[DFT (r2SCAN)] Y6Rh5Ga (Immm), (001) surface, 21.7 Å film: electronic density of states near the Fermi level (within about 0.2 eV) = 0.581 states/eV per atom
[r2SCAN+SOC] Pt4Pd3 (No. 71): electronic density of states near the Fermi level (within about 0.2 eV) = 1.656 states/eV per atom
[DFT-LDA] Au3Sn2Bi (P21/m), (010) surface, 8.4 Å film: electronic density of states near the Fermi level (within about 0.2 eV) = 0.413 states/eV per atom
[hybrid DFT (HSE06)] ZrRhCuIn (No. 216), (110) slab, 4.5 Å film: electronic density of states near the Fermi level (within about 0.2 eV) = 0.962 states/eV per atom
[hybrid DFT (HSE06)] HfRhAs, (10-10)-oriented slab, about 11 Å thick (on the ordered crystal's own axes): electronic density of states near the Fermi level (within about 0.2 eV) = 0.425 states/eV per atom
[r2SCAN+D3(BJ)-ATM+SOC] CsGaP (No. 71): electronic density of states near the Fermi level (within about 0.2 eV) = 0.221 states/eV per atom
[HISS] PtAs (No. 194), (10-10) slab, 13.4 Å film: electronic density of states near the Fermi level (within about 0.2 eV) = 0.383 states/eV per atom
[BEEF-vdW] K2IrBr6 (No. 225): electronic density of states near the Fermi level (within about 0.2 eV) = 0.916 states/eV per atom
[DFT (PBEsol)] Mo2PtPd6 (No. 12), (100) slab, 11.0 Å film: electronic density of states near the Fermi level (within about 0.2 eV) = 0.888 states/eV per atom
[hybrid DFT (HSE06)] MgRuGa, (110) film, about 14 Å thick, with Sn for the outermost Ga: electronic density of states near the Fermi level (within about 0.2 eV) = 0.459 states/eV per atom
[DFT-LDA] CoSn4 (No. 142), (001) slab, 17.3 Å film (remark: doubtful): electronic density of states near the Fermi level (within about 0.2 eV) = 0.584 states/eV per atom
[DFT (PBEsol)] MgYAl4 (No. 71), (100) slab, 6.7 Å film (remark: doubtful): electronic density of states near the Fermi level (within about 0.2 eV) = 0.507 states/eV per atom
[r2SCAN+SOC] YPd2Si2 (No. 139), (100) slab, 10.2 Å film: electronic density of states near the Fermi level (within about 0.2 eV) = 0.552 states/eV per atom
[r2SCAN+D3(BJ)] Hf2ZnC (No. 166), (11-20) slab, 4.9 Å film: electronic density of states near the Fermi level (within about 0.2 eV) = 0.908 states/eV per atom
[DFT (r2SCAN)] Mg2Ga (No. 155), (10-10) slab, 9.2 Å film: electronic density of states near the Fermi level (within about 0.2 eV) = 0.378 states/eV per atom
[OFR2] Ru2Rh (No. 164), (10-11) slab, 9.2 Å film: electronic density of states near the Fermi level (within about 0.2 eV) = 1.401 states/eV per atom
[hybrid DFT (HSE06)] Ag4Cu, (001)-oriented slab, about 11 Å thick ({103} on the underlying tetragonal axes): electronic density of states near the Fermi level (within about 0.2 eV) = 0.228 states/eV per atom
[DFT (PBEsol)] VWMoRu (No. 216), (110) slab, 4.3 Å film: electronic density of states near the Fermi level (within about 0.2 eV) = 0.981 states/eV per atom
[DFT (PBEsol)] Nb4GaSb2 (No. 140), (101) slab, 6.7 Å film: electronic density of states near the Fermi level (within about 0.2 eV) = 0.902 states/eV per atom
[hybrid DFT (HSE06)] Sr2Ca (No. 139), (110) slab, 14.5 Å film: electronic density of states near the Fermi level (within about 0.2 eV) = 1.096 states/eV per atom
[hybrid DFT (HSE06)] CaZn2Al2, (100) film, about 8 Å thick, with Si for the outermost Al (remark: doubtful): electronic density of states near the Fermi level (within about 0.2 eV) = 0.276 states/eV per atom
[DFT (PBEsol)] CaMgIn (P4/nmm), (100) surface, 17.8 Å film (remark: doubtful): electronic density of states near the Fermi level (within about 0.2 eV) = 0.531 states/eV per atom
[HSE12s] Ni5Cu (No. 123) (remark: doubtful: the cells may be in different spin or electronic states, so their differences needn't come from the stated change): electronic density of states near the Fermi level (within about 0.2 eV) = 0.298 states/eV per atom, spin polarisation of the electronic states near the Fermi level = -32.88 %, largest atomic spin magnetic moment = 1.199 μ_B
[HSEsol+SOC] SrRuZnP (P4/nmm): electronic density of states near the Fermi level (within about 0.2 eV) = 0.335 states/eV per atom